Relaxed structures from a DFT study of a Ge vacancy near the interface of pseudomorphic Si0.5Ge0.5 on Si(001)

They can include metastable forms and reference structures, such as a clean host or a free molecule. Learned potentials proposed many of the starting structures, and made any amorphous part.

A periodic cell (Ge59Si180, charge -4), relaxed in r2SCAN:
239
Lattice="12.174 0 0 0 12.174 0 0 0 33.1968" pbc="T T T"
Ge 7.907 0.595 0.73
Si 11.573 1.823 0.696
Si 3.037 3.027 0.749
Si 6.676 4.265 0.699
Ge 10.331 5.479 0.707
Ge 1.821 6.678 0.748
Si 5.46 7.97 0.717
Ge 9.109 9.166 0.739
Ge 0.62 10.316 0.73
Si 4.264 11.574 0.755
Ge 0.008 0.033 2.134
Si 3.645 1.216 2.133
Ge 7.243 2.454 2.147
Ge 10.984 3.629 2.132
Si 2.406 4.817 2.136
Ge 6.074 6.109 2.074
Si 4.883 9.764 2.131
Ge 9.763 7.324 2.18
Si 1.219 8.506 2.162
Si 8.481 10.961 2.174
Si 1.849 0.629 3.525
Si 0.616 4.264 3.549
Ge 4.229 5.476 3.511
Si 5.433 1.788 3.553
Ge 9.117 3.047 3.567
Ge 7.865 6.75 3.584
Si 11.622 7.89 3.558
Ge 3.049 9.154 3.55
Si 6.674 10.363 3.552
Ge 10.328 11.548 3.559
Si 0.03 6.072 4.915
Si 3.656 7.288 4.918
Si 2.441 11.033 4.916
Si 6.047 12.163 4.942
Ge 9.716 1.206 5.032
Ge 1.217 2.433 4.967
Ge 4.855 3.626 4.967
Ge 8.485 4.888 5.006
Si 7.227 8.574 4.976
Ge 11.019 9.701 4.983
Ge 1.845 6.692 6.331
Si 4.231 11.573 6.316
Si 7.823 0.612 6.356
Si 11.579 1.796 6.407
Si 3.03 3.068 6.39
Si 6.665 4.255 6.391
Ge 10.403 5.491 6.373
Ge 5.371 8.007 6.398
Ge 9.107 9.093 6.358
Ge 0.717 10.346 6.42
Ge 3.62 1.216 7.747
Si 7.24 2.427 7.731
Si 11.004 3.627 7.74
Si 2.495 4.879 7.749
Si 0.011 0.002 7.804
Ge 6.065 6.109 7.778
Si 9.825 7.32 7.794
Ge 8.425 10.954 7.767
Ge 1.708 8.59 7.888
Ge 4.315 9.745 7.899
Ge 9.126 3.019 9.08
Si 7.963 6.732 9.118
Ge 6.465 10.315 9.129
Si 10.338 11.516 9.136
Si 1.837 0.537 9.211
Si 5.456 1.873 9.154
Ge 0.658 4.245 9.159
Si 4.214 5.554 9.213
Ge 11.74 7.964 9.151
Si 2.612 10.765 10.315
Ge 3.485 7.562 10.389
Ge 9.742 1.174 10.54
Si 1.282 2.391 10.549
Si 4.814 3.683 10.512
Ge 8.513 4.887 10.505
Si 10.966 9.744 10.54
Ge 6.086 0.057 10.577
Si 0.08 6.094 10.562
Ge 7.265 8.509 10.558
Ge 0.724 10.369 11.814
Si 3.056 3.051 11.948
Ge 6.654 4.235 11.936
Ge 10.389 5.501 11.911
Si 1.897 6.633 11.936
Si 5.378 7.868 11.878
Si 9.128 9.186 11.914
Ge 4.163 11.61 11.918
Si 7.933 0.616 11.987
Ge 11.621 1.795 11.95
Si 3.655 1.26 13.338
Si 7.333 2.429 13.348
Si 2.438 4.849 13.349
Ge 9.688 7.344 13.331
Ge 1.225 8.481 13.281
Ge 4.89 9.729 13.284
Si 8.574 10.977 13.329
Si 0.034 12.115 13.322
Ge 10.968 3.655 13.379
Ge 6.031 6.109 13.366
Ge 1.833 0.619 14.719
Si 9.106 3.067 14.746
Si 0.643 4.271 14.74
Si 7.896 6.664 14.749
Ge 3.068 9.075 14.747
Ge 6.731 10.375 14.728
Si 10.391 11.55 14.708
Ge 5.487 1.837 14.756
Si 4.22 5.447 14.775
Ge 11.551 7.959 14.758
Ge 9.74 1.212 16.116
Si 8.515 4.869 16.136
Si 6.091 0 16.165
Ge 1.219 2.463 16.174
Si 4.873 3.673 16.162
Ge 0.011 6.076 16.159
Si 3.656 7.254 16.167
Ge 7.32 8.495 16.16
Si 10.95 9.785 16.16
Ge 2.45 10.944 16.168
Si 7.902 0.598 17.532
Si 6.7 4.271 17.519
Si 10.325 5.459 17.531
Si 5.46 7.892 17.539
Si 9.158 9.142 17.543
Si 0.589 10.354 17.546
Si 4.292 11.569 17.549
Si 11.556 1.829 17.555
Si 3.081 3.056 17.551
Si 1.849 6.697 17.557
Si 12.17 0.003 18.91
Si 3.667 1.219 18.907
Si 7.307 2.438 18.884
Si 10.946 3.651 18.91
Si 2.447 4.869 18.916
Si 6.093 6.082 18.904
Si 9.75 7.3 18.892
Si 1.216 8.525 18.902
Si 4.873 9.729 18.899
Si 8.521 10.956 18.904
Si 1.831 0.612 20.264
Si 5.49 1.831 20.267
Si 9.123 3.041 20.269
Si 0.609 4.259 20.265
Si 4.271 5.478 20.277
Si 7.921 6.7 20.261
Si 11.57 7.904 20.267
Si 3.043 9.136 20.265
Si 6.698 10.339 20.267
Si 10.345 11.567 20.272
Si 9.735 1.217 21.635
Si 1.218 2.434 21.63
Si 4.876 3.651 21.637
Si 8.522 4.872 21.63
Si 0.004 6.083 21.634
Si 3.655 7.308 21.631
Si 7.309 8.518 21.634
Si 10.955 9.734 21.628
Si 2.436 10.96 21.63
Si 6.09 12.172 21.627
Si 7.912 0.606 22.997
Si 11.565 1.827 22.995
Si 3.045 3.044 22.994
Si 6.699 4.264 22.999
Si 10.349 5.477 22.994
Si 1.829 6.697 22.994
Si 5.48 7.914 22.995
Si 9.133 9.129 22.997
Si 0.608 10.349 22.991
Si 4.263 11.569 22.992
Si 12.172 -0.001 24.357
Si 3.652 1.218 24.357
Si 7.305 2.434 24.358
Si 10.956 3.652 24.359
Si 2.436 4.87 24.357
Si 6.086 6.088 24.361
Si 9.74 7.301 24.36
Si 1.216 8.522 24.356
Si 4.87 9.741 24.355
Si 8.522 10.954 24.36
Si 1.825 0.612 25.72
Si 5.478 1.827 25.721
Si 9.131 3.042 25.724
Si 0.608 4.265 25.722
Si 4.259 5.478 25.723
Si 7.914 6.694 25.724
Si 11.565 7.915 25.724
Si 3.043 9.133 25.718
Si 6.694 10.347 25.722
Si 10.347 11.566 25.724
Si 6.084 -0.001 27.084
Si 9.738 1.217 27.09
Si 1.217 2.439 27.084
Si 4.869 3.651 27.087
Si 8.519 4.866 27.089
Si 12.172 6.09 27.089
Si 3.646 7.305 27.082
Si 7.301 8.52 27.086
Si 10.953 9.74 27.089
Si 2.433 10.959 27.081
Si 7.907 0.61 28.448
Si 11.567 1.828 28.449
Si 3.043 3.048 28.45
Si 5.472 7.91 28.444
Si 0.609 10.353 28.445
Si 4.257 11.568 28.447
Si 6.692 4.258 28.453
Si 10.345 5.478 28.451
Si 1.824 6.702 28.453
Si 9.124 9.133 28.452
Si 0.007 0.004 29.813
Si 3.647 1.219 29.813
Si 7.294 2.429 29.818
Si 10.957 3.651 29.815
Si 2.436 4.875 29.816
Si 6.076 6.085 29.812
Si 9.726 7.303 29.813
Si 1.213 8.533 29.814
Si 4.864 9.736 29.803
Si 8.514 10.961 29.814
Si 1.831 0.607 31.189
Si 5.463 1.829 31.187
Si 9.126 3.039 31.173
Si 0.613 4.258 31.177
Si 4.257 5.484 31.191
Si 7.895 6.699 31.178
Si 11.554 7.92 31.168
Si 3.045 9.136 31.178
Si 6.682 10.352 31.171
Si 10.35 11.573 31.167
Si 9.756 1.22 32.537
Si 8.483 4.855 32.524
Si 12.169 6.092 32.514
Si 3.661 7.321 32.548
Si 7.274 8.526 32.536
Si 10.948 9.747 32.523
Si 6.055 12.166 32.54
Si 1.227 2.435 32.551
Si 4.845 3.65 32.559
Si 2.468 10.96 32.552

A periodic cell (Ge59Si180, charge -4), relaxed in r2SCAN:
239
Lattice="12.174 0 0 0 12.174 0 0 0 33.1968" pbc="T T T"
Ge 7.926 0.592 0.73
Si 11.591 1.821 0.698
Si 3.052 3.023 0.743
Si 6.687 4.265 0.692
Ge 10.354 5.478 0.702
Ge 1.838 6.675 0.748
Si 5.474 7.966 0.716
Ge 9.131 9.159 0.74
Ge 0.636 10.31 0.731
Si 4.279 11.568 0.757
Ge 0.027 0.028 2.133
Si 3.655 1.212 2.129
Ge 7.261 2.458 2.14
Ge 11.016 3.634 2.131
Si 2.423 4.809 2.13
Ge 6.083 6.104 2.073
Si 4.895 9.754 2.134
Ge 9.815 7.324 2.181
Si 1.242 8.503 2.164
Si 8.515 10.96 2.174
Si 1.869 0.612 3.527
Si 5.447 1.792 3.54
Ge 4.232 5.486 3.516
Si 6.701 10.359 3.536
Ge 9.141 3.051 3.552
Si 0.639 4.284 3.558
Ge 7.908 6.732 3.55
Si 11.667 7.883 3.583
Ge 3.066 9.148 3.562
Ge 10.365 11.521 3.573
Ge 1.226 2.429 4.949
Si 3.582 7.26 4.944
Si 7.307 8.563 4.931
Si 2.395 11.007 4.932
Si 6.068 12.163 4.921
Ge 9.731 1.205 5.006
Ge 4.862 3.626 4.96
Ge 8.532 4.893 5
Si 0.148 6.1 4.957
Ge 11.137 9.714 5.026
Si 7.841 0.61 6.334
Ge 5.446 7.905 6.272
Ge 9.177 9.093 6.334
Si 4.229 11.572 6.263
Si 11.577 1.811 6.388
Si 3.029 3.068 6.383
Si 6.697 4.239 6.364
Ge 10.462 5.521 6.355
Ge 1.801 6.946 6.516
Ge 0.843 10.19 6.592
Ge 3.619 1.193 7.732
Si 7.251 2.416 7.714
Si 11.011 3.642 7.719
Si 2.471 4.924 7.675
Ge 4.579 9.684 7.688
Ge 8.471 10.953 7.729
Si 12.164 12.163 7.733
Ge 6.127 6.091 7.756
Si 9.93 7.355 7.793
Ge 2.356 9.005 8.844
Si 1.758 0.617 9.15
Si 5.451 1.861 9.126
Ge 9.133 3.021 9.06
Ge 0.663 4.274 9.134
Si 4.24 5.474 9.131
Si 8.032 6.739 9.091
Ge 6.531 10.313 9.093
Si 10.349 11.526 9.122
Ge 11.879 8.037 9.169
Ge 3.527 7.352 10.44
Si 2.302 10.908 10.419
Ge 6.058 0.035 10.535
Ge 9.712 1.168 10.522
Si 1.248 2.431 10.542
Si 4.813 3.655 10.502
Ge 8.512 4.883 10.488
Si 0.041 6.103 10.546
Ge 7.272 8.495 10.526
Si 10.895 9.733 10.542
Ge 11.582 1.809 11.939
Si 3.035 3.049 11.933
Ge 6.649 4.227 11.916
Ge 10.369 5.498 11.909
Si 5.399 7.875 11.866
Si 9.082 9.192 11.924
Ge 0.541 10.397 11.929
Ge 4.13 11.553 11.854
Si 7.897 0.607 11.97
Si 1.83 6.61 11.95
Si 3.613 1.223 13.287
Si 7.306 2.419 13.336
Ge 6.009 6.093 13.347
Ge 9.66 7.343 13.323
Ge 1.192 8.481 13.287
Ge 4.851 9.715 13.274
Si 8.528 10.981 13.331
Ge 10.936 3.656 13.381
Si 2.421 4.836 13.355
Si 12.127 12.17 13.38
Ge 1.808 0.62 14.717
Ge 5.447 1.814 14.724
Si 9.073 3.059 14.744
Si 0.615 4.267 14.739
Si 7.869 6.664 14.739
Ge 3.036 9.069 14.748
Ge 6.691 10.379 14.725
Si 10.324 11.562 14.738
Si 4.2 5.445 14.77
Ge 11.518 7.951 14.761
Ge 9.695 1.22 16.137
Si 4.845 3.657 16.141
Si 8.486 4.866 16.126
Ge 7.288 8.494 16.148
Si 6.054 0.001 16.163
Ge 1.201 2.464 16.174
Ge 12.158 6.072 16.159
Si 3.634 7.25 16.165
Si 10.921 9.783 16.158
Ge 2.424 10.944 16.166
Si 7.862 0.597 17.539
Si 3.061 3.057 17.55
Si 6.67 4.26 17.505
Si 10.297 5.454 17.526
Si 5.436 7.89 17.536
Si 9.129 9.138 17.535
Si 0.563 10.351 17.542
Si 11.532 1.827 17.552
Si 1.825 6.696 17.553
Si 4.263 11.569 17.55
Si 12.149 0.003 18.906
Si 3.643 1.22 18.906
Si 7.279 2.439 18.887
Si 10.926 3.65 18.907
Si 2.429 4.87 18.912
Si 6.069 6.075 18.895
Si 9.725 7.298 18.886
Si 1.195 8.524 18.898
Si 4.852 9.728 18.897
Si 8.497 10.952 18.902
Si 1.81 0.612 20.262
Si 5.466 1.831 20.269
Si 9.103 3.037 20.266
Si 0.591 4.258 20.261
Si 4.251 5.477 20.275
Si 7.899 6.693 20.255
Si 11.548 7.902 20.261
Si 3.024 9.134 20.262
Si 6.678 10.336 20.266
Si 10.324 11.563 20.267
Si 9.721 1.215 21.631
Si 1.202 2.434 21.629
Si 4.858 3.652 21.637
Si 8.507 4.869 21.625
Si 12.163 6.082 21.629
Si 3.64 7.309 21.629
Si 7.293 8.514 21.627
Si 10.94 9.732 21.623
Si 2.421 10.96 21.628
Si 6.075 12.171 21.624
Si 7.899 0.603 22.994
Si 11.551 1.824 22.992
Si 3.03 3.043 22.994
Si 6.686 4.261 22.996
Si 10.336 5.474 22.989
Si 1.816 6.695 22.992
Si 5.468 7.912 22.993
Si 9.119 9.124 22.991
Si 0.594 10.346 22.988
Si 4.25 11.566 22.989
Si 3.645 1.217 24.355
Si 7.298 2.433 24.357
Si 10.947 3.651 24.357
Si 2.427 4.87 24.356
Si 6.079 6.086 24.359
Si 9.732 7.3 24.357
Si 1.208 8.522 24.354
Si 4.863 9.74 24.353
Si 8.513 10.952 24.357
Si 12.164 12.172 24.354
Si 1.819 0.609 25.717
Si 5.473 1.825 25.719
Si 9.125 3.039 25.723
Si 0.601 4.263 25.72
Si 4.254 5.475 25.721
Si 7.909 6.692 25.722
Si 11.559 7.913 25.721
Si 3.037 9.13 25.715
Si 6.689 10.345 25.72
Si 10.34 11.563 25.72
Si 9.738 1.215 27.086
Si 1.216 2.438 27.081
Si 4.869 3.65 27.084
Si 8.519 4.864 27.086
Si 12.171 6.089 27.087
Si 3.647 7.305 27.08
Si 7.301 8.519 27.083
Si 10.951 9.739 27.086
Si 2.434 10.958 27.078
Si 6.084 12.172 27.082
Si 7.909 0.606 28.446
Si 11.57 1.824 28.446
Si 3.044 3.044 28.447
Si 10.346 5.475 28.448
Si 5.475 7.908 28.441
Si 0.611 10.351 28.442
Si 4.26 11.564 28.445
Si 6.695 4.255 28.452
Si 1.826 6.699 28.45
Si 9.125 9.13 28.451
Si 0.014 0.002 29.811
Si 3.654 1.216 29.81
Si 7.303 2.428 29.818
Si 10.964 3.648 29.811
Si 2.443 4.874 29.812
Si 6.084 6.084 29.809
Si 9.733 7.301 29.812
Si 1.221 8.531 29.811
Si 4.873 9.735 29.803
Si 8.521 10.96 29.814
Si 1.842 0.602 31.186
Si 5.473 1.824 31.184
Si 9.137 3.036 31.172
Si 0.623 4.255 31.172
Si 4.266 5.482 31.186
Si 7.904 6.696 31.177
Si 11.565 7.917 31.164
Si 3.054 9.133 31.175
Si 6.692 10.348 31.174
Si 10.359 11.57 31.166
Si 9.773 1.221 32.536
Si 1.24 2.432 32.546
Si 8.499 4.855 32.523
Si 0.014 6.091 32.509
Si 3.674 7.319 32.544
Si 7.29 8.523 32.539
Si 10.964 9.746 32.52
Si 6.068 12.164 32.543
Si 4.856 3.649 32.552
Si 2.48 10.957 32.552

A periodic cell (Ge59Si180, charge -3, net moment 1 μB), relaxed in r2SCAN:
239
Lattice="12.174 0 0 0 12.174 0 0 0 33.1968" pbc="T T T"
Ge 7.93 0.589 0.736
Si 11.59 1.816 0.694
Si 3.053 3.02 0.741
Si 6.687 4.263 0.692
Ge 10.353 5.476 0.704
Ge 1.839 6.672 0.745
Si 5.476 7.963 0.716
Ge 9.131 9.158 0.738
Ge 0.636 10.308 0.73
Si 4.28 11.565 0.757
Ge 0.029 0.026 2.132
Si 3.658 1.21 2.129
Ge 7.261 2.456 2.141
Ge 11.014 3.627 2.126
Si 2.425 4.806 2.127
Ge 6.084 6.102 2.075
Si 4.898 9.753 2.134
Ge 9.812 7.325 2.181
Si 1.243 8.499 2.162
Si 8.522 10.955 2.18
Si 1.869 0.612 3.525
Si 5.447 1.792 3.542
Si 0.638 4.273 3.547
Ge 4.23 5.485 3.515
Si 6.703 10.357 3.537
Ge 9.143 3.048 3.552
Ge 7.906 6.731 3.553
Si 11.668 7.878 3.58
Ge 3.069 9.143 3.559
Ge 10.376 11.515 3.581
Ge 1.229 2.427 4.947
Si 0.147 6.086 4.941
Si 3.576 7.257 4.945
Si 7.305 8.561 4.936
Si 2.403 11.006 4.926
Si 6.072 12.162 4.921
Ge 9.735 1.203 5.007
Ge 4.862 3.627 4.959
Ge 8.534 4.891 5
Ge 11.146 9.702 5.035
Si 7.843 0.61 6.335
Ge 5.439 7.903 6.276
Ge 9.179 9.091 6.336
Si 4.23 11.576 6.264
Si 11.581 1.81 6.387
Si 3.028 3.073 6.381
Si 6.698 4.239 6.363
Ge 10.467 5.518 6.35
Ge 1.78 6.947 6.503
Ge 0.86 10.197 6.596
Ge 3.618 1.199 7.732
Si 7.253 2.417 7.714
Si 11.014 3.642 7.719
Si 2.469 4.934 7.668
Ge 4.572 9.687 7.689
Ge 8.469 10.952 7.728
Si 12.165 12.164 7.737
Ge 6.136 6.093 7.756
Si 9.946 7.357 7.789
Ge 2.353 9.046 8.865
Si 5.451 1.865 9.125
Ge 9.135 3.023 9.06
Ge 0.667 4.278 9.132
Si 4.241 5.479 9.124
Si 8.042 6.743 9.093
Ge 6.528 10.314 9.098
Si 10.347 11.529 9.122
Si 1.757 0.629 9.152
Ge 11.899 8.031 9.175
Ge 3.518 7.356 10.432
Si 2.301 10.933 10.436
Ge 6.059 0.041 10.536
Ge 9.712 1.171 10.523
Si 1.248 2.44 10.545
Si 4.811 3.661 10.501
Ge 8.514 4.884 10.488
Ge 7.275 8.497 10.527
Si 10.906 9.737 10.539
Si 0.044 6.099 10.552
Ge 11.581 1.814 11.94
Si 3.036 3.053 11.935
Ge 6.648 4.23 11.914
Ge 10.366 5.501 11.913
Si 5.394 7.885 11.86
Si 9.089 9.192 11.922
Ge 0.539 10.405 11.938
Ge 4.138 11.559 11.863
Si 7.897 0.611 11.97
Si 1.832 6.613 11.955
Si 3.612 1.229 13.292
Si 7.305 2.423 13.337
Ge 6.005 6.097 13.341
Ge 9.66 7.346 13.326
Ge 1.193 8.485 13.291
Ge 4.852 9.717 13.278
Si 8.532 10.984 13.328
Si 12.125 0.004 13.386
Ge 10.937 3.66 13.382
Si 2.423 4.838 13.359
Ge 1.808 0.624 14.722
Ge 5.448 1.817 14.726
Si 9.073 3.062 14.744
Si 0.615 4.27 14.74
Si 7.864 6.669 14.736
Ge 6.695 10.378 14.724
Si 10.322 11.566 14.74
Si 4.202 5.448 14.772
Ge 11.519 7.953 14.763
Ge 3.036 9.072 14.751
Ge 9.694 1.224 16.14
Si 4.846 3.659 16.143
Si 8.483 4.87 16.124
Si 6.056 0.002 16.161
Ge 1.201 2.468 16.177
Ge 12.159 6.074 16.161
Si 3.635 7.252 16.167
Ge 7.288 8.496 16.151
Si 10.92 9.786 16.159
Ge 2.424 10.947 16.168
Si 7.861 0.599 17.54
Si 6.671 4.261 17.507
Si 10.294 5.457 17.524
Si 5.436 7.892 17.539
Si 9.129 9.139 17.538
Si 0.562 10.353 17.543
Si 4.265 11.569 17.55
Si 11.531 1.829 17.553
Si 3.061 3.058 17.551
Si 1.825 6.697 17.555
Si 12.148 0.005 18.908
Si 3.644 1.22 18.906
Si 7.277 2.44 18.889
Si 10.922 3.652 18.907
Si 2.428 4.871 18.915
Si 6.069 6.076 18.897
Si 9.725 7.299 18.888
Si 1.194 8.526 18.899
Si 4.851 9.73 18.9
Si 8.496 10.954 18.902
Si 1.81 0.612 20.262
Si 5.465 1.831 20.271
Si 9.102 3.038 20.267
Si 0.589 4.259 20.261
Si 4.252 5.477 20.276
Si 7.898 6.693 20.256
Si 11.548 7.902 20.262
Si 3.022 9.135 20.264
Si 6.677 10.336 20.267
Si 10.323 11.565 20.267
Si 9.719 1.215 21.632
Si 1.2 2.435 21.628
Si 4.857 3.652 21.639
Si 8.506 4.87 21.627
Si 12.163 6.083 21.63
Si 3.639 7.309 21.629
Si 7.292 8.514 21.629
Si 10.939 9.733 21.623
Si 2.42 10.96 21.629
Si 6.075 12.171 21.626
Si 7.899 0.603 22.995
Si 11.55 1.824 22.992
Si 3.028 3.043 22.994
Si 6.686 4.26 22.997
Si 10.336 5.474 22.991
Si 1.816 6.694 22.992
Si 5.467 7.911 22.994
Si 9.119 9.124 22.992
Si 0.593 10.346 22.988
Si 4.249 11.566 22.99
Si 3.643 1.217 24.355
Si 7.297 2.432 24.358
Si 10.948 3.65 24.358
Si 2.426 4.869 24.357
Si 6.078 6.086 24.36
Si 9.732 7.3 24.357
Si 1.207 8.522 24.354
Si 4.862 9.74 24.354
Si 8.513 10.951 24.357
Si 12.163 12.172 24.355
Si 1.819 0.608 25.717
Si 5.471 1.824 25.719
Si 9.125 3.038 25.723
Si 0.601 4.262 25.721
Si 4.253 5.474 25.722
Si 7.907 6.691 25.722
Si 11.558 7.911 25.721
Si 3.036 9.129 25.715
Si 6.688 10.344 25.72
Si 10.339 11.561 25.721
Si 9.738 1.214 27.087
Si 1.217 2.436 27.082
Si 4.868 3.649 27.085
Si 8.518 4.864 27.086
Si 12.17 6.088 27.087
Si 3.646 7.303 27.08
Si 7.301 8.518 27.083
Si 10.951 9.737 27.086
Si 2.433 10.957 27.079
Si 6.084 12.171 27.081
Si 7.909 0.605 28.446
Si 11.57 1.823 28.447
Si 3.045 3.042 28.449
Si 10.346 5.473 28.449
Si 5.475 7.906 28.442
Si 9.124 9.128 28.45
Si 0.61 10.349 28.443
Si 4.259 11.562 28.445
Si 6.695 4.253 28.452
Si 1.825 6.698 28.45
Si 0.014 -0.001 29.811
Si 3.656 1.214 29.811
Si 7.303 2.426 29.818
Si 10.964 3.647 29.812
Si 2.443 4.872 29.812
Si 6.084 6.082 29.809
Si 9.733 7.3 29.812
Si 1.221 8.529 29.811
Si 4.873 9.733 29.802
Si 8.521 10.957 29.813
Si 1.842 0.6 31.185
Si 5.475 1.821 31.186
Si 9.137 3.034 31.172
Si 0.622 4.252 31.172
Si 4.266 5.48 31.185
Si 7.904 6.694 31.177
Si 11.564 7.915 31.163
Si 3.055 9.131 31.175
Si 6.692 10.346 31.173
Si 10.358 11.567 31.165
Si 9.772 1.217 32.535
Si 1.241 2.429 32.546
Si 8.5 4.853 32.524
Si 0.013 6.089 32.509
Si 3.675 7.316 32.544
Si 7.291 8.522 32.538
Si 10.965 9.744 32.52
Si 6.073 12.16 32.546
Si 4.858 3.647 32.551
Si 2.481 10.955 32.552
